Simulation summary

[PBEsol on r2SCAN geometries] tantalum silicide TaSi2 (space group P6222), Y on the Si site, rich limits from the elemental reference phases or the onset of spontaneous vacancy formation, neglecting secondary compound phases (remark: not checked against measurements): dissolution energy of Y from bulk Y (Ta-rich) = 2.33 eV, dissolution energy of Y from bulk Y (Si-rich) = 3.21 eV